Calculations on CuIn₃Sr₂ (#8) with DFT-r2SCAN yield a spectral width of the indefinite-permittivity range of 0.00 eV and an average interband dielectric loss factor ε″ over the 800–2500 nm band of 29. With DFT-r2SCAN, we obtain for Au₃Ca₂Ge₂ (#12) a spectral width of the indefinite-permittivity range of 0.00 eV and an average interband dielectric loss factor ε″ over the 800–2500 nm band of 34. Calculations on Cu₂Rh (#164) with DFT-r2SCAN yield a spectral width of the indefinite-permittivity range of 0.00 eV and an average interband dielectric loss factor ε″ over the 800–2500 nm band of 46. Calculations on As₂Nb₃ (#83) with DFT-r2SCAN yield a spectral width of the indefinite-permittivity range of 0.00 eV and an average interband dielectric loss factor ε″ over the 800–2500 nm band of 43. Calculations on Al₂Ir₂Y (#139) with DFT-r2SCAN yield a spectral width of the indefinite-permittivity range of 0.00 eV and an average interband dielectric loss factor ε″ over the 800–2500 nm band of 32. With DFT-r2SCAN, we obtain for AuRh₂Y₂ (#127) a spectral width of the indefinite-permittivity range of 0.00 eV and an average interband dielectric loss factor ε″ over the 800–2500 nm band of 26. With DFT-r2SCAN, we obtain for AgAuZn5 (Imma) a spectral width of the indefinite-permittivity range of 0.00 eV and an average interband dielectric loss factor ε″ over the 800–2500 nm band of 31. With DFT-r2SCAN, we obtain for Al₅Pt₃Sr (#63) a spectral width of the indefinite-permittivity range of 0.00 eV and an average interband dielectric loss factor ε″ over the 800–2500 nm band of 37. With DFT-r2SCAN, we obtain for Cu₂Mg₂Pd (#166) a spectral width of the indefinite-permittivity range of 0.00 eV and an average interband dielectric loss factor ε″ over the 800–2500 nm band of 43. With DFT-r2SCAN, we obtain for Ag₂BiGa (#166) a spectral width of the indefinite-permittivity range of 0.00 eV and an average interband dielectric loss factor ε″ over the 800–2500 nm band of 41. With r²SCAN+rVV10, we obtain for BiSb₂Sr (#123) a spectral width of the indefinite-permittivity range of 0.00 eV and an average interband dielectric loss factor ε″ over the 800–2500 nm band of 50. Calculations on C₆ScTa₅ (#12) with DFT-r2SCAN yield a spectral width of the indefinite-permittivity range of 0.00 eV and an average interband dielectric loss factor ε″ over the 800–2500 nm band of 28.